Computed values

O2 Si1 (P6222) by PBE+D3(BJ) (remark: doubtful: it includes the strain energy of another functional's geometry) -> energy per atom referenced to the P6422 structure 0.02 meV atom⁻¹